According to r2SCAN, Ba3LaAu4 (Im-3m) has a magnetic moment of 0.00 Bohr magnetons per atom. According to r2SCAN, PbCu2S3 (Cmc21) has a ρ_calc of 5.62 g cm⁻³, an E_compound − E_competing phases of 95 meV/atom, an energy of cohesion of 3.56 eV per atom and a N(EF) of 0.88 per eV per atom. At the r2SCAN level, PbTh2N2 (I4/mmm) (remark: the magnetic order is undecided) shows a highest magnetic moment on any atom of 0.21 Bohr magnetons, a saturation magnetization of 0.00 T, an abs(P(EF)) of 0.00 % and a FM stabilisation energy against the most favourable competing order of -2 meV per magnetic atom. According to r2SCAN, Ag2HgGeSe2S2 (C2) has an enthalpy of formation of -0.27 eV per atom. According to r2SCAN, ZnAlSbTe (R3m) has an ion-clamped dielectric constant (r²SCAN) of 9.02. At the diffusion Monte Carlo on cohesion (with LDA's fixed nodes, against r2SCAN) level, Ca10(PO4)6Se (P-3) shows a cohesive energy correction ΔE_coh from diffusion quantum Monte Carlo of -0.06 eV per atom. According to r2SCAN, Rh4SiAs3 (Pm) has a cell volume per atom of 15.1 A^3/atom. According to r2SCAN, BaAg2As2 (I4/mmm) has a calculated band gap of 0.00 eV. According to r2SCAN, Fe2TiAl(2 1 0) (Fm-3m) has a surface energy per unit area of 2.25 J m⁻². According to G0W0 with spin-orbit coupling, AgCdGaTe3 (Cm) has a calculated band gap of 0.73 eV. At the r2SCAN level, MnCu3(1 1 1) (Pm-3m) shows a surface energy per unit area of 1.45 J m⁻². At the r2SCAN+U level, Ni3(AsO4)2(1 2 0) (Cmce) shows a surface energy per unit area of 1.24 J m⁻².